Calculated properties

formula, system, functional, remark, attacked-Ge Bader charge [e], net atomic charge of the leaving Se from Bader analysis [e], partial charge (Bader) on the molecule's O [e], Bader charge of the transferred hydrogen [e]
amorphous GeSe, "reaction Ge-Se + CH3OH → Ge-OCH3 + H-Se of one molecule with one Ge-Se bond, at one 2.58 Å bond picked as typical, with the attacked Ge bonded to 2 Se and 1 Ge, and the leaving Se to 3 Ge at angles of 92° and 93° to the bond, at the transition state", r²SCAN+rVV10, a learned potential made the glass; other bonds change too, 0.87, -0.52, -1.17, 0.25